Calculations on Ga$_{2}$PdIrLa (P4/nmm, no. 129) with r2SCAN meta-GGA yield an absorption of a small sphere in water (400 to 700 nm) of 19 μm²/μm³ and an absorption of a small sphere in water (700 to 1350 nm) of 6.2 μm²/μm³.

Calculations on YIr (Pnma) with r2SCAN meta-GGA yield an absorption of a small sphere in water (400 to 700 nm) of 13 μm²/μm³ and an absorption of a small sphere in water (700 to 1350 nm) of 3.8 μm²/μm³.

Calculations on Sn$_{3}$Cu$_{2}$Ca$_{2}$ (Cmcm, no. 63) with r2SCAN meta-GGA yield an absorption of a small sphere in water (400 to 700 nm) of 13 μm²/μm³ and an absorption of a small sphere in water (700 to 1350 nm) of 7.6 μm²/μm³.

Calculations on ScZr2NiCu2Ga3 (Amm2) with r2SCAN meta-GGA yield an absorption of a small sphere in water (400 to 700 nm) of 14 μm²/μm³ and an absorption of a small sphere in water (700 to 1350 nm) of 5.3 μm²/μm³.

With r2SCAN meta-GGA, we obtain for WSnCu$_{6}$S$_{8}$ (P-4m2, no. 115) an absorption of a small sphere in water (400 to 700 nm) of 19 μm²/μm³ and an absorption of a small sphere in water (700 to 1350 nm) of 4.7 μm²/μm³.

Calculations on BaIn2Ga4 (Immm) with r2SCAN meta-GGA yield an absorption of a small sphere in water (400 to 700 nm) of 12 μm²/μm³ and an absorption of a small sphere in water (700 to 1350 nm) of 3.5 μm²/μm³.

With r2SCAN meta-GGA, we obtain for Ga$_{3}$Pt$_{4}$Sr$_{2}$Ge (P-4m2, no. 115) an absorption of a small sphere in water (400 to 700 nm) of 27 μm²/μm³ and an absorption of a small sphere in water (700 to 1350 nm) of 4.8 μm²/μm³.

Calculations on RhMgSc$_{2}$ (Immm, no. 71) with r2SCAN meta-GGA yield an absorption of a small sphere in water (400 to 700 nm) of 16 μm²/μm³ and an absorption of a small sphere in water (700 to 1350 nm) of 6.7 μm²/μm³.

With r2SCAN meta-GGA, we obtain for Au$_{6}$ZrMg$_{5}$ (Immm, no. 71) an absorption of a small sphere in water (400 to 700 nm) of 17 μm²/μm³ and an absorption of a small sphere in water (700 to 1350 nm) of 3.0 μm²/μm³.

With r2SCAN meta-GGA, we obtain for ScGa (Cmcm) an absorption of a small sphere in water (400 to 700 nm) of 20 μm²/μm³ and an absorption of a small sphere in water (700 to 1350 nm) of 6.5 μm²/μm³.

Calculations on YCa$_{4}$Se$_{5}$ (I4/m, no. 87) with r2SCAN+rVV10 yield an absorption of a small sphere in water (400 to 700 nm) of 1.1 μm²/μm³ and an absorption of a small sphere in water (700 to 1350 nm) of 20 μm²/μm³.

With r2SCAN meta-GGA, we obtain for SnRh$_{2}$Zr$_{2}$ (P4/mbm, no. 127) an absorption of a small sphere in water (400 to 700 nm) of 12 μm²/μm³ and an absorption of a small sphere in water (700 to 1350 nm) of 4.8 μm²/μm³.

Calculations on Ga$_{2}$AgHf (P4/mmm, no. 123) with r2SCAN meta-GGA yield an absorption of a small sphere in water (400 to 700 nm) of 13 μm²/μm³ and an absorption of a small sphere in water (700 to 1350 nm) of 5.9 μm²/μm³.

With r2SCAN meta-GGA, we obtain for Ga$_{4}$Co$_{2}$Fe (I4/mmm, no. 139) an absorption of a small sphere in water (400 to 700 nm) of 17 μm²/μm³ and an absorption of a small sphere in water (700 to 1350 nm) of 4.6 μm²/μm³.

Calculations on Ga$_{2}$GeSb (I-42d, no. 122) with r2SCAN+rVV10 yield an absorption of a small sphere in water (400 to 700 nm) of 12 μm²/μm³ and an absorption of a small sphere in water (700 to 1350 nm) of 17 μm²/μm³.

Calculations on Mo$_{2}$NbTi (Fm-3m, no. 225) with r2SCAN meta-GGA yield an absorption of a small sphere in water (400 to 700 nm) of 12 μm²/μm³ and an absorption of a small sphere in water (700 to 1350 nm) of 4.0 μm²/μm³.

Calculations on TiSc$_{3}$Ag$_{3}$Te$_{8}$ (R-3m, no. 166) with r2SCAN+rVV10 yield an absorption of a small sphere in water (400 to 700 nm) of 8.1 μm²/μm³ and an absorption of a small sphere in water (700 to 1350 nm) of 3.8 μm²/μm³.

With r2SCAN meta-GGA, we obtain for Au$_{5}$Sr$_{6}$ (Immm, no. 71) an absorption of a small sphere in water (400 to 700 nm) of 45 μm²/μm³ and an absorption of a small sphere in water (700 to 1350 nm) of 6.7 μm²/μm³.

Calculations on PtScGe (P6$_{3}$mc, no. 186) with r2SCAN meta-GGA yield an absorption of a small sphere in water (400 to 700 nm) of 12 μm²/μm³ and an absorption of a small sphere in water (700 to 1350 nm) of 9.9 μm²/μm³.

With r2SCAN meta-GGA, we obtain for Au$_{2}$Mg$_{5}$Ge (Pbam, no. 55) an absorption of a small sphere in water (400 to 700 nm) of 14 μm²/μm³ and an absorption of a small sphere in water (700 to 1350 nm) of 3.6 μm²/μm³.

With r2SCAN meta-GGA, we obtain for Sn$_{4}$IrLi (I4/mcm, no. 140) an absorption of a small sphere in water (400 to 700 nm) of 9.7 μm²/μm³ and an absorption of a small sphere in water (700 to 1350 nm) of 2.3 μm²/μm³.

Calculations on Sn$_{2}$AsSe (R-3m, no. 166) with r2SCAN+rVV10 yield an absorption of a small sphere in water (400 to 700 nm) of 8.2 μm²/μm³ and an absorption of a small sphere in water (700 to 1350 nm) of 4.8 μm²/μm³.

Calculations on InAgSr (Pnma, no. 62) with r2SCAN meta-GGA yield an absorption of a small sphere in water (400 to 700 nm) of 20 μm²/μm³ and an absorption of a small sphere in water (700 to 1350 nm) of 5.0 μm²/μm³.

Calculations on Mg4ZrNb3N8 (R-3m) with r2SCAN meta-GGA yield an absorption of a small sphere in water (400 to 700 nm) of 5.7 μm²/μm³ and an absorption of a small sphere in water (700 to 1350 nm) of 21 μm²/μm³.